Calculated properties

- tetragonal Ti2WNi in P4/mmm: r²SCAN+rVV10 volume 14.6 A^3/atom
- CuNiAl4Ru4 in P4/m: MS-PBEl volume 12.9 A^3/atom